| Crystal | Space group | Method | net magnetization [μB per atom] |
|---|---|---|---|
| Co2PdSb2 | Immm, No. 71 | r2SCAN meta-GGA | 0.58 |